Computed values

Calculations on the (100) surface of In2Ga3P5 (Imm2) (6.0 Å film) with WC yield an ionization potential of 5.4 eV.
With PBEsol0, we obtain for a slab cut parallel to the (11-20) plane of AlBN2 (film thickness ~8 Å, {110}-oriented with respect to the parent cubic axes) a calculated smallest direct gap of 4.533 eV.
Calculations on substitutional P on the C site (P_C) in ZrTi2C (P63/mmc, hexagonal) (with 12.5% phosphorus) with PBEsol yield a lattice constant a of 3.072 Å, a lattice constant c of 15.18 Å, a mean distance from the doped site to its 6 nearest neighbours of 2.287 Å and a change in volume per atom of 2.405 %.
Calculations on a nanosheet of Fe2VSe4 (C2/m, monoclinic) (1 layer thick) with LDA yield a net moment of 0.8 μB per atom.
With PBEsol, we obtain for TiMoW2Fe8 (P3m1, trigonal) a density of states within about 0.4 eV of the Fermi level of 1.360 states/eV per atom.
Calculations on substitutional O on the P site (O_P) in In6P3SbAs2 (P31m, trigonal) (substitution level 1/9) with PBEsol (remark: doubtful) yield a net spin moment of the cell of 0.179 μB and a largest spin moment on one atom of 0.005 μB.
With LDA, we obtain for a nanosheet of PtPdSe2S2 (Pc, monoclinic) (1 layer thick) (remark: doubtful) an electron affinity of 4.6 eV.
Calculations on InAl3Ga2N6 (Cm, monoclinic) with PET-MAD-S 1.6 (machine-learned potential) yield a volume of 12 Å³ per atom.
Calculations on the (1 0 0) TiNiGe2 surface (Pmn21, orthorhombic) (t_film = 5.8 Å) with LDA yield a density of states within about 0.2 eV of the Fermi level of 0.796 states/eV per atom.
Calculations on the (0 0 1) rock-salt vanadium(IV) carbide surface (Fm-3m, cubic) (t_film = 4.1 Å) with SevenNet-0 (machine-learned potential) yield a surface energy of 1.5 J/m². Experiment gives VC (Fm-3m) a mean surface energy of 1.35 J/m².
Calculations on In2O3 (C2/m) with r2SCAN+D3(BJ) (remark: doubtful: it includes the strain energy of another functional's geometry) yield an energy of formation of -1.8 eV per atom. When In2O3 (Ia-3) is measured, the formation enthalpy is -925.27 kJ/mol, or -1.918 eV/atom (298 K).
With r2SCAN+rVV10, we obtain for a neutral Bi-on-Se antisite (Bi_Se) in skippenite (Bi2Se2Te) (R-3m, rhombohedral) (supercell of 35 atoms) (remark: doubtful) a net spin moment of the cell of 0.500 μB and a largest spin moment on one atom of 0.069 μB.
Calculations on the (0 1 0) FeB-type lanthanum monosilicide surface (Pnma, orthorhombic) (t_film = 4.0 Å) with PBE (remark: doubtful: it includes the strain energy of another functional's geometry) yield a surface energy of 0.9 J/m².
Calculations on 1T-titanium disulphide (at a (0001) biaxial strain of +1.5%) with PBE+D3(BJ) yield a density of states within about 0.4 eV of the Fermi level of 0.207 states/eV per atom.
With PBEsol, we obtain for WMoGe2Si2 (P4mm, tetragonal) a lattice constant a of 3.252 Å and a lattice constant c of 8.011 Å.
With PET-OMat-S (machine-learned potential), we obtain for Cd6ZnHgSe8 (P1, triclinic) a transverse speed of sound in a polycrystal of 1.698 km/s and an elastic Debye temperature of 184.5 K.